1. amorphous SiO$_2$ surface with an OH density of 4.1 nm⁻², reaction O-[C5H13O2Si]* + HfI4 → O-HfI3* + [C5H13O2Si]I at a full inhibitor layer of trimethoxy(propyl)silane (bound by Si(nPr)(OMe)3 + H* → SiC5H13O2* + CH4O; 2.8 per nm²), surface cell area 1.45 nm², p = 10 Pa: transition-state theory on rev-vdW-DF2//r²SCAN+rVV10 (remark: not checked against measurements; a higher saddle may lie on the way; an unconfirmed saddle; one patch of a glass that a learned potential made; the separated products may be too high; the slab has a lower form; with estimated vibrations) log₁₀ of the net reaction rate per surface site (s⁻¹) at 150 °C, side reactions ignored -33.2, log₁₀ of the net reaction rate per surface site (s⁻¹) at 250 °C, side reactions ignored -27.1, log₁₀ of the net reaction rate per surface site (s⁻¹) at 350 °C, side reactions ignored -22.9
2. clean Ru(0001) surface, reaction Ru(tmm)(CO)3 → Ru(tmm)(CO)2* + CO* (Ru(tmm)(CO)3 = tricarbonyl(trimethylenemethane)ruthenium) at a full inhibitor layer of pentanenitrile (bound by BuCN → C5H8N* + ½ H2; 2.5 per nm²), less one molecule per cell,, surface cell area 1.57 nm², p = 10 Pa: transition-state theory on rev-vdW-DF2//r²SCAN+rVV10 (remark: not checked against measurements; a higher saddle may lie on the way; an unconfirmed saddle; the inhibitors move aside, over an unknown barrier; the product can fall back, so it assumes a further step that takes 1 s; with estimated vibrations) log₁₀ of the net reaction rate per surface site (s⁻¹) at 150 °C, side reactions ignored -0.6, log₁₀ of the net reaction rate per surface site (s⁻¹) at 250 °C, side reactions ignored -0.5, log₁₀ of the net reaction rate per surface site (s⁻¹) at 350 °C, side reactions ignored -0.4
3. amorphous Al$_2$O$_3$ surface with an OH density of 7.2 nm⁻², reaction O-H* + MoO2Cl2 → O-MoO2Cl* + HCl at a full inhibitor layer of hexamethyldisilazane (bound by SiMe3(NHSiMe3) + H* → SiC3H9* + SiC3H11N; 2.7 per nm²), surface cell area 1.11 nm², p = 10 Pa: transition-state theory on optB88-vdW//r²SCAN+rVV10 (remark: not checked against measurements; from a constrained structure, not a true saddle; one patch of a glass that a learned potential made; the products lie above the transition state; the slab has a lower form; with estimated vibrations) log₁₀ of the net reaction rate per surface site (s⁻¹) at 250 °C, side reactions ignored -0.3, log₁₀ of the net reaction rate per surface site (s⁻¹) at 400 °C, side reactions ignored -0.3, log₁₀ of the net reaction rate per surface site (s⁻¹) at 550 °C, side reactions ignored -0.2
4. bare TiN(100) surface, reaction RuCp2 → C10H9Ru* + H* (by C-H scission, with the H going to the surface's N; RuCp2 = bis(cyclopentadienyl)ruthenium), surface cell area 1.16 nm², p = 10 Pa: transition-state theory on optB88-vdW//r²SCAN+rVV10 (remark: r2SCAN+rVV10 missed its lab check on sticking probabilities; the product can fall back, so it assumes a further step that takes 1 s; with estimated vibrations) log₁₀ of the net reaction rate per surface site (s⁻¹) at 150 °C, side reactions ignored -11.7, log₁₀ of the net reaction rate per surface site (s⁻¹) at 250 °C, side reactions ignored -11.8, log₁₀ of the net reaction rate per surface site (s⁻¹) at 350 °C, side reactions ignored -11.8, log₁₀ of the net reaction rate per surface site (s⁻¹) at 450 °C, side reactions ignored -11.8
5. buckled-dimer p(2×2) phase of the clean (100) face of silicon, reaction Si2H6 → SiH2(SiH3)* + H*, surface cell area 1.18 nm², p = 10 Pa: transition-state theory on HSE06-D3(BJ)//r²SCAN+rVV10 (remark: r2SCAN+rVV10 missed its lab check on sticking probabilities; a lower path may exist; the product can fall back, so it assumes a further step that takes 1 s) log₁₀ of the net reaction rate per surface site (s⁻¹) at 150 °C, side reactions ignored 4.5, log₁₀ of the net reaction rate per surface site (s⁻¹) at 250 °C, side reactions ignored 4.4, log₁₀ of the net reaction rate per surface site (s⁻¹) at 350 °C, side reactions ignored 4.2, log₁₀ of the net reaction rate per surface site (s⁻¹) at 450 °C, side reactions ignored 3.2
6. clean Mo(110) surface, reaction Mo(C6H6)2 → C12H11Mo* + H* (by C-H scission) at a full inhibitor layer of bis(dimethylamino)dimethylsilane (bound by SiMe2(NMe2)2 → SiC6H17N2* + ½ H2; 2.0 per nm²), less one molecule per cell,, surface cell area 1.54 nm², p = 10 Pa: transition-state theory on r²SCAN+rVV10 (remark: not checked against measurements; a structure isn't fully relaxed; an unconfirmed saddle; assumes that the H is carried off; its electronic state is in doubt; the inhibitors move aside, over an unknown barrier; with estimated vibrations) log₁₀ of the net reaction rate per surface site (s⁻¹) at 150 °C, side reactions ignored 4.2, log₁₀ of the net reaction rate per surface site (s⁻¹) at 250 °C, side reactions ignored 4.2, log₁₀ of the net reaction rate per surface site (s⁻¹) at 350 °C, side reactions ignored 4.1
7. amorphous Si3N4 with 4.3 NH2 and 4.3 NH per nm², reaction Ru(tmm)(CO)3 → Ru(tmm)(CO)2* + CO (Ru(tmm)(CO)3 = tricarbonyl(trimethylenemethane)ruthenium) at a full inhibitor layer of CF3COOH (bound by CF3COOH + NH2* → C2O2F3* + NH3; 3.4 per nm²), less one molecule per cell,, 1.16 nm² cell, gas at 10 Pa: transition-state theory on r²SCAN+rVV10 (remark: not checked against measurements; an unconfirmed saddle; its edge-sharing tetrahedra may be unusually reactive; one patch of a glass that a learned potential made; the slab has a lower form; with estimated vibrations) log₁₀ of the net reaction rate per surface site (s⁻¹) at 150 °C, side reactions ignored -14.2, log₁₀ of the net reaction rate per surface site (s⁻¹) at 250 °C, side reactions ignored -11.5, log₁₀ of the net reaction rate per surface site (s⁻¹) at 350 °C, side reactions ignored -9.7
8. Co native oxide surface model: wurtzite CoO(0001), 5.7 OH/nm², all bridging, reaction OH* + aniline → NHPh* + H2O, surface cell area 1.40 nm², p = 10 Pa: transition-state theory on optB88-vdW//r²SCAN+rVV10 (remark: r2SCAN+rVV10 missed its lab check on sticking probabilities; includes a rearrangement of the surface; this method nearly closes the oxide's gap) log₁₀ of the net reaction rate per surface site (s⁻¹) at 150 °C, side reactions ignored 0.1, log₁₀ of the net reaction rate per surface site (s⁻¹) at 250 °C, side reactions ignored 3.2, log₁₀ of the net reaction rate per surface site (s⁻¹) at 350 °C, side reactions ignored 3.6, log₁₀ of the net reaction rate per surface site (s⁻¹) at 450 °C, side reactions ignored 3.5
9. amorphous HfO$_2$ surface with an OH density of 6.7 nm⁻², reaction O-H* + InMe3 → O-InMe2* + CH4 (InMe3 = trimethylindium), surface cell area 1.19 nm², p = 10 Pa: transition-state theory on HSE06-D3(BJ)//r²SCAN+rVV10 (remark: r2SCAN+rVV10 missed its lab check on sticking probabilities; one patch of a glass that a learned potential made) log₁₀ of the net reaction rate per surface site (s⁻¹) at 150 °C, side reactions ignored 4.3, log₁₀ of the net reaction rate per surface site (s⁻¹) at 250 °C, side reactions ignored 4.3, log₁₀ of the net reaction rate per surface site (s⁻¹) at 350 °C, side reactions ignored 4.2, log₁₀ of the net reaction rate per surface site (s⁻¹) at 450 °C, side reactions ignored 4.0
10. amorphous TiO$_2$ surface with an OH density of 4.1 nm⁻², reaction O-H* + Ru(tmm)(CO)3 → O-Ru(CO)3(tmm·H)* (Ru(tmm)(CO)3 = tricarbonyl(trimethylenemethane)ruthenium) at a full inhibitor layer of acetylacetone (enol) (bound by Hacac + OH* → C5H7O2* + H2O; 2.0 per nm²), surface cell area 1.46 nm², p = 10 Pa: transition-state theory on optB88-vdW//r²SCAN+rVV10 (remark: not checked against measurements; from a constrained structure, not a true saddle; one patch of a glass that a learned potential made; the product can fall back, so it assumes a further step that takes 1 s; with estimated vibrations) log₁₀ of the net reaction rate per surface site (s⁻¹) at 150 °C, side reactions ignored -8.9, log₁₀ of the net reaction rate per surface site (s⁻¹) at 250 °C, side reactions ignored -9.9, log₁₀ of the net reaction rate per surface site (s⁻¹) at 350 °C, side reactions ignored -10.5
11. bare Pt(111), reaction butanal → C4H7O* + H* (by C-H scission), 1.07 nm² cell, gas at 10 Pa: transition-state theory on r²SCAN+rVV10 (remark: this method missed its lab check on sticking probabilities; assumes that the H is carried off; its electronic state is in doubt) log₁₀ of the net reaction rate per surface site (s⁻¹) at 150 °C, side reactions ignored 4.5, log₁₀ of the net reaction rate per surface site (s⁻¹) at 250 °C, side reactions ignored 4.4, log₁₀ of the net reaction rate per surface site (s⁻¹) at 350 °C, side reactions ignored 4.3, log₁₀ of the net reaction rate per surface site (s⁻¹) at 450 °C, side reactions ignored 4.0
12. clean Co(0001) surface, reaction MoOF4 → MoF4* + O*, surface cell area 0.84 nm², p = 10 Pa: transition-state theory on r²SCAN+rVV10 (remark: this method missed its lab check on sticking probabilities; a higher saddle may lie on the way; a lower path may exist; a structure isn't fully relaxed; the adsorbed molecule has a nearly broken bond; the product can fall back, so it assumes a further step that takes 1 s; with estimated vibrations) log₁₀ of the net reaction rate per surface site (s⁻¹) at 150 °C, side reactions ignored -2.3, log₁₀ of the net reaction rate per surface site (s⁻¹) at 250 °C, side reactions ignored -1.8, log₁₀ of the net reaction rate per surface site (s⁻¹) at 350 °C, side reactions ignored -1.6, log₁₀ of the net reaction rate per surface site (s⁻¹) at 450 °C, side reactions ignored -2.1
13. Cu$_2$O(100) with a bridging OH density of 5.6 nm⁻², as a model of the native oxide on Cu, reaction [C2H3O2]* + MoCl5 → Cl* + [C2H3O2]MoCl4* at a full inhibitor layer of acetic acid (bound by AcOH + OH* → C2H3O2* + H2O; 5.6 per nm²), less one molecule per cell,, surface cell area 1.43 nm², p = 10 Pa: transition-state theory on rev-vdW-DF2//r²SCAN+rVV10 (remark: not checked against measurements; from a constrained structure, not a true saddle; in the adsorbed product the ligand only bridges to the surface; the constraint may raise the top; the product can fall back, so it assumes a further step that takes 1 s; with estimated vibrations) log₁₀ of the net reaction rate per surface site (s⁻¹) at 250 °C, side reactions ignored -4.1, log₁₀ of the net reaction rate per surface site (s⁻¹) at 400 °C, side reactions ignored -6.3, log₁₀ of the net reaction rate per surface site (s⁻¹) at 550 °C, side reactions ignored -7.6
14. clean W(110) surface, reaction MeSO3H → CH3O3S* + H* (by C-H scission; MeSO3H = methanesulfonic acid), surface cell area 1.13 nm², p = 10 Pa: transition-state theory on r²SCAN+rVV10 (remark: this method missed its lab check on sticking probabilities; a lower path may exist; a lower, reacted state exists; assumes that the H is carried off; with estimated vibrations) log₁₀ of the net reaction rate per surface site (s⁻¹) at 150 °C, side reactions ignored 4.4, log₁₀ of the net reaction rate per surface site (s⁻¹) at 250 °C, side reactions ignored 4.3, log₁₀ of the net reaction rate per surface site (s⁻¹) at 350 °C, side reactions ignored 4.1, log₁₀ of the net reaction rate per surface site (s⁻¹) at 450 °C, side reactions ignored 3.7
15. clean Cu(111) surface, reaction Hf(NMe2)4 → Hf(NMe2)3* + NMe2* (Hf(NMe2)4 = tetrakis(dimethylamido)hafnium) at a full inhibitor layer of pivalic acid (bound by tBuCOOH → C5H9O2* + ½ H2; 3.4 per nm²), surface cell area 1.48 nm², p = 10 Pa: transition-state theory on r²SCAN+rVV10 (remark: not checked against measurements; a higher saddle may lie on the way; an unconfirmed saddle; the inhibitors move aside, over an unknown barrier; the product can fall back, so it assumes a further step that takes 1 s; with estimated vibrations) log₁₀ of the net reaction rate per surface site (s⁻¹) at 150 °C, side reactions ignored -37.3, log₁₀ of the net reaction rate per surface site (s⁻¹) at 250 °C, side reactions ignored -33.7, log₁₀ of the net reaction rate per surface site (s⁻¹) at 350 °C, side reactions ignored -31.3
16. monoclinic ZrO$_2$($\bar{1}$11), hydroxylated (4.5 bridging OH per nm²), reaction O-H* + Ru(tmm)(CO)3 → O-Ru(CO)3(tmm·H)* (Ru(tmm)(CO)3 = tricarbonyl(trimethylenemethane)ruthenium) at a full inhibitor layer of butylphosphonic acid (bound by BuPO3H2 + OH* → PC4H10O3* + H2O; 4.5 per nm²), surface cell area 1.33 nm², p = 10 Pa: transition-state theory on optB88-vdW//r²SCAN+rVV10 (remark: not checked against measurements; a structure isn't fully relaxed; from a constrained structure, not a true saddle; other bonds change too; the final products' energy is unknown; the reference layer relaxed to a lower form; with estimated vibrations) log₁₀ of the net reaction rate per surface site (s⁻¹) at 150 °C, side reactions ignored -79.3, log₁₀ of the net reaction rate per surface site (s⁻¹) at 250 °C, side reactions ignored -64.2, log₁₀ of the net reaction rate per surface site (s⁻¹) at 350 °C, side reactions ignored -53.9
17. disordered RuO$_2$ adlayer on Ru(0001) with surface OH coverage of 3.8 per nm² (model of native RuOx on Ru), reaction O-[C4H12NSi]* + MoCl5 → O-MoCl4* + [C4H12NSi]Cl at a full inhibitor layer of bis(dimethylamino)dimethylsilane (bound by SiMe2(NMe2)2 + H* → SiC4H12N* + C2H7N; 1.9 per nm²), surface cell area 1.57 nm², p = 10 Pa: transition-state theory on rev-vdW-DF2//r²SCAN+rVV10 (remark: not checked against measurements; a structure isn't fully relaxed; an upper limit; from a constrained structure, not a true saddle; its electronic state is in doubt; one patch of a glass that a learned potential made; the adsorbed precursor is ionized, so this holds only at about one per cell; the final products' energy is unknown; the true top may be higher; with estimated vibrations) log₁₀ of the net reaction rate per surface site (s⁻¹) at 250 °C, side reactions ignored -20.3, log₁₀ of the net reaction rate per surface site (s⁻¹) at 400 °C, side reactions ignored -16.2, log₁₀ of the net reaction rate per surface site (s⁻¹) at 550 °C, side reactions ignored -13.6
18. a-MoO$_3$ surface (4.1 OH nm⁻²) representing the native oxide of molybdenum, reaction O-H* + HfCl4 → O-HfCl3* + HCl at a full inhibitor layer of aniline (bound by aniline + OH* → C6H6N* + H2O; 2.7 per nm²), surface cell area 1.46 nm², p = 10 Pa: transition-state theory on rev-vdW-DF2//r²SCAN+rVV10 (remark: not checked against measurements; a structure isn't fully relaxed; from a constrained structure, not a true saddle; one patch of a glass that a learned potential made; with estimated vibrations) log₁₀ of the net reaction rate per surface site (s⁻¹) at 150 °C, side reactions ignored 4.2, log₁₀ of the net reaction rate per surface site (s⁻¹) at 250 °C, side reactions ignored 4.1, log₁₀ of the net reaction rate per surface site (s⁻¹) at 350 °C, side reactions ignored 3.8
19. amorphous WO3 with 4.1 OH per nm² (a model of tungsten's native oxide), reaction OH* + EtOH → OEt* + H2O (EtOH = ethanol), 1.46 nm² cell, gas at 10 Pa: transition-state theory on r²SCAN+rVV10 (remark: this method missed its lab check on sticking probabilities; one patch of a glass that a learned potential made) log₁₀ of the net reaction rate per surface site (s⁻¹) at 150 °C, side reactions ignored -5.4, log₁₀ of the net reaction rate per surface site (s⁻¹) at 250 °C, side reactions ignored -4.5, log₁₀ of the net reaction rate per surface site (s⁻¹) at 350 °C, side reactions ignored -3.8, log₁₀ of the net reaction rate per surface site (s⁻¹) at 450 °C, side reactions ignored -3.3
20. amorphous Si$_2$N$_2$O surface terminated with 1.7 NH$_2$, 3.4 OH and 3.4 NH groups per nm², reaction Ru(tmm)(CO)3 → Ru(tmm)(CO)2* + CO (Ru(tmm)(CO)3 = tricarbonyl(trimethylenemethane)ruthenium) at a full inhibitor layer of (dimethylamino)trimethylsilane (bound by SiMe3(NMe2) + H* → SiC3H9* + C2H7N; 2.5 per nm²), less one molecule per cell,, surface cell area 1.18 nm², p = 10 Pa: transition-state theory on ωB97M-V//r²SCAN+rVV10 (remark: not checked against measurements; its edge-sharing tetrahedra may be unusually reactive; one patch of a glass that a learned potential made; the slab has a lower form; with estimated vibrations) log₁₀ of the net reaction rate per surface site (s⁻¹) at 150 °C, side reactions ignored -12.4, log₁₀ of the net reaction rate per surface site (s⁻¹) at 250 °C, side reactions ignored -10.1, log₁₀ of the net reaction rate per surface site (s⁻¹) at 350 °C, side reactions ignored -8.4